We ran rVV10 on C₁₀H₄Cl₂N₂S in P-1 (remark: doubtful) and found that its directionally averaged hole effective mass (harmonic mean) is 1.566 m_0.

When Zn₂MgBa in R3m (uniaxial strain ∥ [0001]: +2%) is calculated with hybrid DFT (HSE06), the DOS within ~0.2 eV of EF is 0.584 states/eV per atom, the Fermi velocity averaged over the Fermi surface is 4.935 10⁵ m/s, the strain energy Es is 1.321 meV atom⁻¹ and the uniaxial normal stress (compression negative) is 0.714 GPa.

We ran DFT-PBEsol on Ni4V2Ge5 in Ibam and found that its DOS within ~0.4 eV of EF is 0.698 states/eV per atom.

We ran DFT-PBEsol on SrCa3Ir2Ag2N2 in Pmma and found that its bulk modulus B0 is 85 GPa.

When Pd₂RuMg₃Si₃ in P-62m is calculated with PET-OMAD-S (machine-learned potential) (remark: without LO-TO splitting), the maximum zone-center phonon frequency (no LO-TO splitting) is 375 cm-1.

When SbS in P-3m1 is calculated with r2SCAN+D3(BJ), the formation energy per atom is -0.2 eV/atom.

When SbNiF₆ in R-3 is calculated with DFT (r2SCAN), the total magnetic moment per atom is 0.1 Bohr magnetons per atom.

When InSbSeTe₂ in R-3m (ordered R-3m structure with 33% unlike-atom pairs) is calculated with rev-vdW-DF2, the formation energy per atom is -0.2 eV/atom.

We ran DFT-PBEsol on body-centered cubic Nb (uniaxial strain ∥ [001]: -2%) and found that its DOS within ~0.2 eV of EF is 1.521 states/eV per atom, its Fermi velocity averaged over the Fermi surface is 5.577 10⁵ m/s, its strain energy Es is 3.380 meV atom⁻¹ and its uniaxial normal stress (compression negative) is -3.192 GPa.

When In₅AgCu₃ in I-4m2 is calculated with DFT-PBEsol, the volume is 20 Å³/atom.

We ran WC on CrCsSe₂ in R-3m (remark: doubtful) and found that its electron effective mass m* is 0.50 m_0.

When ZnHg₄SeTe₄ in I-4m2 (+2% biaxial strain in (001), no Poisson relaxation) is calculated with PET-OMAD-S (machine-learned potential), the strain energy Es is 7.069 meV atom⁻¹ and the average in-plane stress (tensile positive) is 1.688 GPa.